At the GGA-PBEsol level, CaCu<sub>2</sub>AgZn<sub>2</sub> [#164] shows a volume of 17 Å³/atom.
At the PET-OMAD-S (machine-learned potential) level, SrMgGa<sub>2</sub>Al [#119] (remark: without LO-TO splitting) shows a highest zone-center phonon frequency of 256 cm-1.
At the HSE level, Li<sub>2</sub>TaBiO<sub>6</sub> [#146] (+0.5% (0001) biaxial strain) shows a computed smallest direct gap of 3.232 eV.
At the MS2 level, Nb<sub>2</sub>RuMo<sub>4</sub> [#160] shows a computed band gap of 0.0 eV.
According to GGA-PBEsol, CaInGe [#12] has a bulk modulus of 49 GPa.
At the GGA-PBEsol level, MoGeC<sub>2</sub> [#156] shows a formation energy of 0.5 eV/atom.
According to AM05, aluminium [#166] has a density of states within about 0.4 eV of the Fermi level of 0.388 states/eV per atom.
At the PET-MAD-S 1.6 (machine-learned potential) level, CdPb<sub>3</sub>S<sub>3</sub>Se [#160] (lattice fixed to that of MgPb<sub>3</sub>S<sub>3</sub>Se) (remark: without LO-TO splitting) shows a highest zone-center phonon frequency of 255 cm-1.